LaPd$_8$In$_2$(010) [P$\bar{1}$] (12.3 Å film) was studied in N12, where its average DOS within approximately ±0.2 eV of the Fermi level equals 0.418 states/eV per atom. The (101) surface of Ca5Ag4Zn [P4/mmm] (14.3 Å film) was studied in HSE06, where its average DOS within approximately ±0.2 eV of the Fermi level equals 0.560 states/eV per atom. Within PBEsol, the (11$\bar{2}$0) surface of Ni$_3$N (nickel nitride) [P6$_3$22] (4.5 Å film) is found to have an average DOS within approximately ±0.2 eV of the Fermi level of 1.085 states/eV per atom. Zr$_5$Ru(100) [C2/m] (5.1 Å film) was studied in r2SCAN+SOC, where its average DOS within approximately ±0.2 eV of the Fermi level equals 1.365 states/eV per atom. Ti6Al2C [Fm-3m] was studied in PBEsol+SOC, where its average DOS within approximately ±0.2 eV of the Fermi level equals 1.235 states/eV per atom, its highest spin magnetic moment among all atomic sites equals 0.223 μB and its maximum absolute site-resolved orbital moment m$_{orb}$ equals 0.004 μB. Within r2SCAN, FePt$_5$(101) [P4/mmm] (8.0 Å film) is found to have an average DOS within approximately ±0.2 eV of the Fermi level of 1.108 states/eV per atom, a spin polarisation near the Fermi level of -5.01 % and a highest spin magnetic moment among all atomic sites of 3.367 μB. Ca$_6$Mg$_2$N(111) [Fm$\bar{3}$m] (5.9 Å film) was studied in HSE06, where its average DOS within approximately ±0.2 eV of the Fermi level equals 0.865 states/eV per atom. SrScSn(100) [P4/nmm] (11.9 Å film) was studied in PBEsol, where its average DOS within approximately ±0.2 eV of the Fermi level equals 1.407 states/eV per atom.